formula  system  functional  remark  E_B(Zn 2p3/2) (adsorbate-free surface E_vac = 0, calibrated to one experimental line) [eV]
clean wurtzite ZnO(10-10)  surface Zn atom (bonded to H and 2 O; 0.3 Å above the adsorbate-free surface's top heavy atom) beside reacted SiH4 (split into SiH3 (on O) and H (on Zn)), 0.75 nm⁻² coverage  PBEsol ΔSCF on r²SCAN+rVV10 geometries  its lab check passed, but had no case like this; its calibration, in a metal, may not carry over; other products may be lower  1026.58